DFT results

## Sc2O3 (amorphous), one Ne atom, at one cell's bottleneck, in a ring of 4 Sc and 4 O atoms, centred 1.92 Å from the nearest atom of the undisturbed glass, closest contact Ne to O 2.16 Å, at the transition state
r²SCAN+rVV10 results
remark: a learned potential made the glass
Ne Bader charge: -0.07 e
displacement of the most displaced atom of the amorphous host: 0.35 Å
host strain energy: 0.62 eV

## MgAl2O4 (amorphous), one Ne atom, at rest in the lowest-energy site of one cell, centered 2.65 Å from the nearest atom of the pristine glass, shortest contact Ne–O 2.70 Å
r²SCAN+rVV10 results
remark: a learned potential made the glass
Ne Bader charge: -0.04 e
displacement of the most displaced atom of the amorphous host: 0.05 Å
host strain energy: 0.01 eV